crystal & case & method & remark & result \\
\hline
the second transition state in the aqueous cleavage of the Si-N bond of Si(NH2)2F-N(SiH3)2 (a cluster model of silicon nitride) by OH⁻ & 3 further explicit waters, etchant at 1 mol/L, associative path; at this point: Si-N breaks & ωB97M-V/SMD//B3LYP-D4 & - & bond order (Wiberg) of the Si–N linkage to the departing fragment 0.16; central Si atomic charge (IAO) 1.85 e; leaving N atom charge (IAO) -1.36 e \\
anatase-type TiO2 doped with 1 Ti-site In and 1 O-site Cl per 8 formula units & lowest arrangement found, stress-free & LDA & the same calculation in r2SCAN+rVV10 missed its lab check; functionals give different forms of the anatase cell; these methods wrongly put other TiO2 phases below rutile & energy difference ΔE relative to the rutile structure 64.2 meV per formula unit \\
gaseous SiEt(OMe) & name: ethyl(methoxo)silicon & ωB97M-V//ωB97X-D3(BJ) & - & energy change of the cation on relaxation from the neutral geometry -0.43 eV \\
amorphous InGaZnO4 of low density (5.24 g/cm³) & O atom (bonded to 1 In, 1 Ga and 1 Zn; 2.84 Å from the defect) at interstitial H (charge -1; as a hydroxyl; nearest metals Zn at 2.5 Å, In at 2.5 Å, In at 2.6 Å, Zn at 2.6 Å and In at 3.6 Å) & HSE06 on r²SCAN geometries & such values missed their lab check; a learned potential made the glass; metals trap two of the electrons, and in HSE06 such forms are almost never as stable as charge +1; includes a lasting rearrangement of the glass & ¹⁷O quadrupole coupling C_Q (eQV_zz/h) 4.94 MHz \\
reaction MoO2F2(g) + 6 HCOOH(g) → Mo(s) + 6 CO2(g) + 3 H2(g) + 2 H2O(g) + 2 HF(g) & - & RPBE//rev-vdW-DF2 & this method missed its lab check, putting depositions too far uphill & electronic energy of reaction 0.02 eV; free energy change of the reaction at 200 °C, 1 bar of each gas -3.93 eV; free energy change of the reaction at 300 °C, 1 bar of each gas -4.62 eV; free energy change of the reaction at 400 °C, 1 bar of each gas -5.31 eV \\
thermal atomic layer deposition of Ir on Ir(111) using IrCl3, O2 and H2, pulsed in that order & doses: 10 Pa for 2 s then 100 Pa for 10 s then 100 Pa for 10 s, with 5 s purges & a mean-field microkinetic model on optB88-vdW//rev-vdW-DF2 (worse than guessing on published processes) & this model missed its lab check; no growth of Ir; that may be false, as this functional puts deposition too far uphill & net Ir deposition per ALD cycle at 100 °C 0.12 atoms/nm²; net Ir deposition per ALD cycle at 200 °C 0.083 atoms/nm² \\
gas-phase reaction Ru(hfac)2(CO)2 → Ru(hfac)(CO)2 + hfac & hfac: hexafluoroacetylacetonato & a collision-limit estimate on ωB97M-V//PBE0-D3(BJ) & not checked against measurements & log₁₀ of the upper-bound high-pressure-limit rate coefficient in s⁻¹ at 200 °C -14.9; log₁₀ of the upper-bound high-pressure-limit rate coefficient in s⁻¹ at 300 °C -8.4; log₁₀ of the upper-bound high-pressure-limit rate coefficient in s⁻¹ at 400 °C -3.8 \\
monoclinic zirconia & Rh replacing Zr (Rh_Zr), in its lowest form at each charge & DD-r²SCAN & the supercell may bias an open shell's anisotropy; not checked against measurements & rate of change of formation energy with (001) in-plane biaxial tensile strain at charge 0 136 meV/%; ∂E_form/∂ε for [100] uniaxial loading with free lateral relaxation, tensile strain positive, charge 0 0 meV/% \\
SiI4 on a free-standing MoS2 monolayer & coverage 0.72 per nm², intact & HSE06-D3//r²SCAN+rVV10 & not checked against measurements & E_ads (negative for stable adsorption) -1.03 eV \\
gas-phase electron-impact dissociative ionization e + GeF4(PH3) → GeF3(PH3)⁺ + F + 2e & - & PBE0-D3(BJ)//ωB97X-D3(BJ) & not checked against measurements & thermodynamic energy threshold E_thr at 0 K 12.04 eV \\
amorphous multicomponent oxide with In, Ga and Zn cations in a mole ratio of 1:3:6 & O atom (neighbours Ga at 1.86 Å (which has 4 O), Ga at 1.93 Å (3 O), Zn at 1.93 Å (4 O); 2.73 Å from the defect) at an O vacancy (charge +1; the missing O was bonded to 2 Ga and 1 Zn; nearest metals Ga at 1.7 Å, Zn at 2.6 Å, Zn at 3.1 Å, Ga at 3.2 Å and Zn at 3.5 Å) & LAK on r²SCAN geometries & a learned potential made the glass; this form is never the stable one in HSE06 & s-projected atomic spin population (PAW sphere) 0.009 electrons; p contribution to the atom's net spin in its projector augmented-wave (PAW) sphere 0.042 electrons \\
monoclinic hafnium oxide & Au interstitial (Au_i), net spin 0 μB at charge +3 and 1 μB at charge +2 & DD-r²SCAN & one charge is never the lowest (negative U); such values missed their lab check & photoluminescence linewidth at 0 K for recombination of a conduction-band electron with the defect in charge state +3 0.67 eV \\
silicon (100) surface in the 2×1 reconstruction with one fluorine atom at each end of every dimer & etch step F2(g) → F (on a further Si and a further Si) + F (on a further Si), with the surface's Si-Si parted (the first reaction of F2 near the Si-O back bond of (*O)2(*SiF)SiF; O inserted in two of its back bonds), 1.18 nm² cell & HSE06-D3(BJ)//r²SCAN+rVV10 & its k-points omit Γ, so the gap may be too wide; the saddle may be that of another motion & calculated band gap of the thin slab at the transition state, including surface states 2.03 eV \\
CH3CH2CH2 adsorbed on Si-terminated MnP-type RhSi(011) (axes b < a < c) & - & rev-vdW-DF2 & - & Bader net charge Q_ads -0.61 e; ΔΦ (after minus before adsorption) at one adsorbate per 1.58 nm² -0.18 eV; top harmonic vibrational frequency of the adsorbed species 3007 1/cm \\
removal of one fluorine atom from an isolated MoF4 molecule to leave MoF3 & - & r²SCAN-D4//ωB97X-D3(BJ) & not checked against measurements & BDE(0 K) 4.70 eV \\
gaseous V(SiH3)Cl3⁺ & triplet, rearranged, cation of: trichloro(silyl)vanadium & r²SCAN-D4//ωB97X-D3(BJ) & the singlet is spin-contaminated, so the true gap is probably about twice this & S–T gap E_singlet − E_triplet (without ZPVE) 0.38 eV \\